First-principles data

orthorhombic cesium rubidium indium arsenide Cs2RbInAs2 (Ibam) | r2SCAN+rVV10 shifted to the HSE06 gap | refractive index at 589 nm (along a) 3.09 | refractive index at 589 nm (along b) 3.02 | refractive index at 589 nm (along c) 3.25
monoclinic cesium gallium arsenide Cs3GaAs2 (P2_1/c) | r2SCAN+rVV10 shifted to the HSE06 gap | refractive index at 589 nm (at 14° from a) 2.48 | refractive index at 589 nm (along b) 3.14 | refractive index at 589 nm (at 23° from c) 3.34
BaTa2O6 (Pbam) | r2SCAN shifted to the HSE06 gap | refractive index at 589 nm (along a) 2.08 | refractive index at 589 nm (along b) 2.07 | refractive index at 589 nm (along c) 2.19
tetragonal potassium terbium telluride KTbTe4 (P4/nbm) | r2SCAN+rVV10 shifted to the HSE06 gap | refractive index at 589 nm (across c) 4.91 | refractive index at 589 nm (along c) 2.60
monoclinic C14H14CoO7 (C2/c) | r2SCAN+rVV10 shifted to the HSE06 gap | refractive index at 589 nm (nearly perpendicular to the bc plane) 1.53 | refractive index at 589 nm (at 5° from c) 1.77 | refractive index at 589 nm (along b) 1.96
rhombohedral BaMg(CO3)2 (R-3) | r2SCAN shifted to the HSE06 gap | refractive index at 589 nm (across c) 1.71 | refractive index at 589 nm (along c) 1.54 [lab value: BaMg(CO3)2 (norsethite): refractive index 1.519 (at 589 nm, along c); BaMg(CO3)2 (norsethite, R32): refractive index 1.693 (powder, at 589 nm, in the basal plane, first of two ordinary indices reported)]
monoclinic Na2FeAlSi4O12 (C2) | r2SCAN+U shifted to the HSE06 gap | refractive index at 589 nm (at 9° from c) 1.69 | refractive index at 589 nm (along b) 1.71 | refractive index at 589 nm (nearly perpendicular to the bc plane) 1.72
monoclinic Y3CmS6 (P2_1/m) | r2SCAN shifted to the HSE06 gap | refractive index at 589 nm (at 4° from a) 2.67 | refractive index at 589 nm (along b) 2.70 | refractive index at 589 nm (nearly perpendicular to the ab plane) 2.70